Calculated properties

crystal & case & theory & remark & impurity segregation energy with respect to a substitutional lattice site in bulk MoSi2 (negative if bound) [eV] \\
\hline
Sb substituting for Si at the coincidence interface of tetragonal MoSi2(110) with TiN(001) & substituting on the most open Si site, one solute atom per 1.06 nm², matched at 6:12 surface cells, rotated by 1.7°, TiN strained by 2.7% and -3.8% & r2SCAN & not checked against measurements; an idealized interface, with no sites tried inside the TiN & -1.06 \\
MoSi2 (C11b) (211) twin boundary with Si on Mo sites & substituting for Mo 1.1 Å from the boundary plane, one antisite atom per 0.85 nm² & r2SCAN & not checked against measurements; the antisite atom relaxes over 1 Å off that site & -2.23 \\